Calculated properties

| Compound | Symmetry | Case | Method | Remark | Result |
|---|---|---|---|---|---|
| titanium silicide (TiSi2) | Fddd, #70 | vacancy-assisted K migration, at a Si lattice site with a paired Si vacancy, cell axes ordered a < b < c, rich limits bounded by the pure elements or by spontaneously forming vacancies, no competing compounds included | RPBE on r2SCAN geometries | the same calculation in r2SCAN missed its lab check; diffusion in real samples may be far faster | Ea for diffusion, equilibrium cv, Ti-rich 1.82 eV; Ea for diffusion, equilibrium cv, Si-rich 2.60 eV |
| molybdenum carbide (Mo2C) | Pbcn, #60 | vacancy-assisted Zn migration, Mo-site substitution plus Mo vacancy, a < c < b cell convention, element-rich limits at the elemental phases or spontaneous vacancy onset, ignoring other compounds | r2SCAN | this method missed its lab check; diffusion in real samples may be far faster | Ea for diffusion, equilibrium cv, Mo-rich 5.03 eV; Ea for diffusion, equilibrium cv, C-rich 4.77 eV |